Calculated properties

r2SCAN run on FeTh2S5 (C2/c) finished: effective mass of holes along c* = 2.8 m_0, a-axis hole effective mass = 7.4 m_0, hole eff. mass (b direction) = 7.8 m_0
r²SCAN+rVV10 run on C7H7BrOS (P212121) finished: mh* along c = 5.3 m_0, a-axis hole effective mass = 19 m_0, hole eff. mass (b direction) = 25 m_0
r2SCAN run on TaBaF₇ (No. 14) finished: a-axis hole effective mass = 1.1 m_0
r2SCAN run on Ca5P4 (Cmce) finished: mh* along c = 0.45 m_0, hole eff. mass (b direction) = 0.68 m_0, a-axis hole effective mass = 4.6 m_0
r2SCAN run on Cu₃YSe₃ (No. 148) finished: basal-plane hole effective mass = 0.47 m_0, mh* along c = 1.0 m_0
r2SCAN run on Cu₆La₄CaS₁₀ (No. 2) finished: mh* at 4° from [101̄] = 0.58 m_0, mh* at 19° from [101] = 1.3 m_0, hole eff. mass (b direction) = 1.9 m_0
r²SCAN+rVV10 run on IrCs₂Cl₄F₂ (No. 12) finished: valence-band hole effective mass at an angle of 16° to a = 6.8 m_0, hole eff. mass (b direction) = 14 m_0, mh at 16° to the (001) plane normal = 14 m_0
r²SCAN+U run on FeK₂P₂O₆ (No. 12) finished: hole eff. mass (b direction) = 9.0 m_0, a-axis hole effective mass = 23 m_0